With RPBE on rescaled r2SCAN geometries, we obtain for the defect pair of ruthenium and off-center fluorine, each replacing one molybdenum atom, in molybdenum in #229 (108-site supercell, 2.66 Å apart, on lattice sites 2.73 Å apart, sharing 1 host neighbour, F beside 4 Mo) (remark: the same calculation in r2SCAN missed its lab check on indium's pairs in Cu and Ag; may include binding to the vacancy beside F) an E$_{bind}$ (> 0 attractive, < 0 repulsive) of 0.337 eV.
With RPBE on rescaled r2SCAN geometries, we obtain for the Mn_Rh-O_i pair in rhodium in #225 (108-site supercell) (remark: not checked against measurements) a binding energy (most stable structure identified, positive for attraction and negative for repulsion) of 0.656 eV.
Calculations on the Si_Ru-N_i pair in ruthenium in #194 (96-site supercell, 3.39 Å apart, sharing 3 host neighbours, N beside 6 Ru) with PBEsol on rescaled r2SCAN geometries (remark: not checked against measurements; the interaction reaches far, so further shells and periodic images may matter) yield an E$_{bind}$ (> 0 attractive, < 0 repulsive) of 0.136 eV.